## C substituting for Si at the (011) twin boundary in MnP-type NiSi, 1.51 solute atoms per nm²
r²SCAN results
remark: not checked against measurements
E_seg (best site, relative to the matching site in bulk NiSi, negative if bound): -0.35 eV